DFT results

PBEsol run on Ni2PtF8 (001) surface (space group C2/m, monoclinic), 12.5 Å film (remark: not the ground state) finished: ionization potential = 6.7 eV
PBEsol run on Rh4NiZn (010) surface (space group C2/m, monoclinic), 15.7 Å film finished: calculated bandgap energy = 0.0 eV
r2SCAN+rVV10 run on PtNi3Si4 (010) surface (space group P21/m, monoclinic), 8.5 Å film finished: density of states within about 0.2 eV of the Fermi energy = 0.304 states/eV per atom
MACE-MPA-0 (machine-learned potential) run on Ba2ScZrO6 (space group Fm-3m, cubic), neutral native barium interstitial (Ba(i)), 30-atom cell, from the pure elements finished: formation energy E_f = 2.4 eV
PBEsol run on NaRhS2 (11-20) surface (space group P-3m1, trigonal), 10.8 Å film finished: calculated min. direct gap = 0.281 eV
HSE06 run on VGeO4 (space group I-4) finished: calculated energy gap between occupied and unoccupied states = 2.790 eV, largest atomic spin magnetic moment = 0.805 Bohr magnetons
r2SCAN run on CsAgBiCl6 (100) surface (space group C2, monoclinic), 10.7 Å film (remark: doubtful: the average over energy may be far from the value at the Fermi level itself, and can even change the other way) finished: density of states within about 0.2 eV of the Fermi energy = 0.431 states/eV per atom
PBEsol run on Mg2VO4 (space group Fd-3m), Ca substituting for Mg, 1 in 8 finished: density of states within about 0.4 eV of the Fermi energy = 0.372 states/eV per atom, spin polarization P close to the Fermi level = 99.78 %, total spin moment m_s of the cell = 4 Bohr magnetons, largest atomic spin magnetic moment = 0.833 Bohr magnetons